* Si(100)-(2×1), with one H on each dimer atom, band of the wag of CH2 bonded to C and Si (mixed with the rock of CH3 bonded to C; one mode per cell) at the reacting site after the step Si-H* + Si(nPr)Cl3 → Si-Si(nPr)Cl2* + HCl, 1.2 nm² cell: r²SCAN+rVV10 (remark: the product may have lower forms) share of the assigned vibration in the band 71 %
* Q³ α-cristobalite SiO₂(101) surface (4.9 SiOH nm⁻²), band of the skeletal bend at Hf bonded to three Cl and two O (mixed with the torsion of OH bonded to Si; Hf-O stretch of OH bonded to two Hf; one mode per cell) at the reacting site after the step Hf-O-H* + HfCl4 → Hf-O-HfCl3* + HCl (earlier: HfCl4 binds at O-H and loses Cl as HCl, then H2O replaces the grafted group's Cl with OH, releasing HCl (three times)), 1.6 nm² cell: r²SCAN+rVV10 (remark: the product may have lower forms) share of the assigned vibration in the band 25 %